amorphous In-Ga-Zn oxide (In:Ga:Zn = 1:3:6), O atom (bonded to 1 In, 1 Ga and 2 Zn; 3.47 Å from the defect) (the lower in coupling of 2 such) at an O vacancy with one H 3.6 Å away (charge -1; as H on metal; the missing O was bonded to 4 Zn; the metals nearest to the vacant site are Zn at 1.6 Å, In at 1.6 Å, Zn at 1.9 Å, Zn at 3.3 Å and Zn at 3.5 Å) | DFT (r2SCAN) (remark: such values missed their lab check; a learned potential made the glass; metals trap two of the electrons, and in HSE06 such forms are almost never as stable as charge +1; the sign means little, as η is near 1) | ¹⁷O quadrupolar coupling constant C_Q -2.93 MHz | electric field gradient asymmetry parameter 0.95
Al₀.₂₅Ga₀.₇₅N coherently grown on (0001)-oriented GaN, Ga atom (bonded to 3 N at 1.96 to 2.00 Å; 1.9 Å from the defect's centre; 0.9 Å into the Al0.25Ga0.75N from the interface at the N face (000-1) of GaN) at an N vacancy (charge 0; spin moment 1 μB; 1.6 Å into the Al0.25Ga0.75N from the interface at the N face (000-1) of GaN) in a stack | r²SCAN ΔSCF on HSE06 geometries (remark: atoms' shifts narrowly missed their lab check; one small model of the interface; the alloy is an ordered stand-in; the mean of any spin-split line; includes this model's interface dipole) | Ga 2p core-level shift relative to the mean binding energy inside defect-free GaN -0.28 eV
Ge(100)-(2×1) slab with one OH at the same end of every dimer in a row and one H at the opposite end, O atom (in C9H21O3Ti; bonded to C and Ti; one of 3 alike) of the adsorbed product of the step O-H* + Ti(OiPr)4 → O-Ti(OiPr)3* + iPrOH, 0.78 nm⁻² coverage | HSE06 ΔSCF on r²SCAN+rVV10 geometries (remark: its lab check passed, but had no case like this; the product may have lower forms) | O 1s BE (vs. E_vac of the adsorbate-free surface, one-point calibration to experiment) 535.84 eV
one additional C atom incorporated in an amorphous TaC matrix, one supercell, lowest-energy site, Ta at 2.12, 2.16, 2.27, 2.29 and 2.34 Å | DFT (r2SCAN) (remark: a learned potential made the glass) | vibrational frequency ν_min of C (lowest of 3 modes, fixed host) 409 cm^-1 | frozen-host C vibrational frequency ν_2 (second of three in ascending order) 465 cm^-1 | vibrational frequency ν_max of C (highest of 3 modes, fixed host) 689 cm^-1
Ni–ring bond cleavage on Al-terminated Ni₂Al₃(101̄1) (Ni(cyclo[CCHCHCHCH])(CH₂CHCH₂)* → Ni(CH₂CHCH₂)* + cyclo[CCHCHCHCH]*) | rev-vdW-DF2 | Ni-C bond length in the transition state (breaking bond) 3.25 Å | magnitude of the imaginary vibrational wavenumber at the saddle point, slab kept rigid 65 cm^-1 | net Bader charge of the adsorbate at the transition state -3.66 e | ZPE correction to E_a,fwd -0.06 eV
gas-phase dissociative ionization e⁻ + Co(CO)2(NO)(py) → Co(CO)2(py)⁺ + NO + 2 e⁻, py: pyridine | B2GP-PLYP-D3(BJ)//ωB97X-D3(BJ) (remark: not checked against measurements) | thermochemical threshold at 0 K 7.21 eV
the gas-phase dissociative ionization e⁻ + Y(NH2)(NMe2)2 → Y(NH2)(NMe2) + NMe2⁺ (rearranged) + 2 e⁻ | B2GP-PLYP-D3(BJ)//ωB97X-D3(BJ) (remark: not checked against measurements) | thermochemical threshold at 0 K 9.34 eV
O/W(110) adlayer, O coverage of 5.3 atoms/nm² | r²SCAN+rVV10 on rescaled rev-vdW-DF2 geometries (remark: the same calculation in rev-vdW-DF2 missed its lab check on pure metals) | integral adsorption energy per O atom relative to gaseous H₂O − H₂, negative if exothermic -1.94 eV
In-Ga-O in the amorphous phase (In:Ga at. ratio 1:2), O atom (bonded to 1 In and 2 Ga; to 2 In and 2 Ga without the defect; 1.89 Å from the defect) at interstitial H (charge -1; as a hydroxyl; nearest metals Ga at 2.3 Å, Ga at 2.4 Å, Ga at 2.6 Å, Ga at 3.0 Å and In at 3.3 Å) | LAK on r²SCAN geometries (remark: such values missed their lab check; a learned potential made the glass; metals trap two of the electrons, and in HSE06 such forms are almost never as stable as charge +1) | ¹⁷O quadrupolar coupling constant C_Q 5.04 MHz
cobalt disilicide (Fm3̄m), random distribution of Cu on the Co sublattice, c = 2.9/100 per lattice site, or 9% relative to Co sites only, static ions, directional average | PBEsol + Kubo-Greenwood (remark: the extrapolation to zero broadening is over 20% unsure) | residual electrical resistivity 4.9 μΩ-cm | residual resistivity per unit defect concentration 1.7 μΩ cm per % of sites
Si(100)-(2×1), with one Cl on each dimer atom, Si atom (in F2Si; bonded to 2 F, and to Cl and Si of the surface) of reacted SiF2 (turned into ClF2Si (with Cl from the slab, on Si)), coverage 0.85 per nm² | PBEsol ΔSCF on r²SCAN+rVV10 geometries (remark: not checked against measurements; other products may be lower) | XPS chemical shift of Si 2p3/2 vs. Si bonded to 2 F in SiF₂(g) -2.35 eV
NH₂/NH-terminated β-Si₃N₄(0001) (6.0 NH₂ nm⁻², 6.0 NH nm⁻²), band of the antisymmetric N-H stretch of NH2 bonded to Si (one mode per cell) at the reacting site after the step N-H* + Hf(NEtMe)4 → N-Hf(NEtMe)3* + HNEtMe, computational cell 1.5 nm² in area | r²SCAN+rVV10 (remark: not checked against measurements; the product may have lower forms) | out-of-plane IR intensity per cell 0.2 km/mol
the gas-phase protolysis Hf(CH3O)4 + HCOOH → Hf(CH3O)3(HCOO) + CH3OH | PW6B95-D3(BJ)//ωB97X-D3(BJ) (remark: the same calculation in ωB97M-V missed its lab check on transition metals' reaction enthalpies) | ΔH of reaction at 298 K -31.2 kJ mol⁻¹
PtSi (Pnma), free-standing 1.45 nm thick (010) film, 8 atomic layers | DFT (r2SCAN) | g(E_F), electronic density of states per atom at the Fermi level 0.310 states/(eV atom)
reaction HfH(cyclo[CCHCHCHCH])(NH)Cl* → HfH(cyclo[CCHCHCHCH])(NH)* + Cl* on Hf/N-terminated HfN(100) | harmonic transition-state theory on RPBE//rev-vdW-DF2 | log10 of the forward rate constant in s⁻¹ at 200 °C 11.0 | log10 of the forward rate constant in s⁻¹ at 300 °C 11.2 | log10 of the forward rate constant in s⁻¹ at 400 °C 11.3 | common logarithm of the rate constant of the back reaction in s⁻¹ per site, at 300 °C and unit coverages 7.0
perovskite SrZrO3 with 1 Mg for Zr and 2 Nb for Zr in 8 formula units, lowest arrangement found, stress-free, space group P-1, pseudocubic axes a ≤ b ≤ c, single domain at 0 K and fixed strain | DFT (PBEsol) (remark: the same calculation in r2SCAN+rVV10 missed its lab check) | smallest principal value of the zero-frequency dielectric tensor 39.9 | middle principal value of the diagonalised static permittivity tensor 44.2 | static dielectric constant κ along the highest-permittivity principal axis 57.1